Calculated properties

In on Si's site next to interstitial O in diamond cubic Si [Fd-3m] (charge 0, spin 1/2, about Cs symmetry, nucleus: Si with 1 O at 1.62 Å, 2 Si at 2.30 Å and 1 In at 2.65 Å, with the most spin) was studied in PBEsol on HSE06 geometries, where its net spin within the atom's Voronoi cell equals 0.187 electrons.
The F–vacancy complex (F$_{\mathrm{C}}$–V$_{\mathrm{Si}}$) in 4H-CSi (4H polytype, charge +1, spin 1, on the hexagonal site of Si and the quasi-cubic site of C, about Cs symmetry, nucleus: Si with 4 C at 1.83 to 1.91 Å, 1.83 Å from the atom with the most spin, mean of 2 alike, the higher in isotropic coupling's size of 2 such) was studied in hybrid DFT (HSE06), where its net spin within the atom's Voronoi cell equals 0.002 electrons, its s-orbital spin population in the atom's PAW sphere equals -0.003 electrons, its PAW-sphere p spin population of the atom equals -0.006 electrons and its d contribution to the site's PAW-sphere spin magnetisation equals 0.007 electrons.